W3GeSi5 [Fmm2] by MACE-MPA-0 (machine-learned potential) → Voigt–Reuss–Hill shear modulus 188.5 GPa, Young's modulus E in the Hill approximation 464.2 GPa, ν (Hill average) 0.231, longitudinal sound velocity v_l (polycrystalline) 7.255 km/s, polycrystalline transverse sound velocity 4.290 km/s, θ_D from the mean sound velocity 590.3 K
rhombohedral Al₂YLaO₆ [R32], neutral aluminum vacancy, periodic cell with 40 atoms by DFT (PBEsol) → calculated max. energy gap near E_F 4.467 eV, calculated E_LUMO − E_HOMO 0.053 eV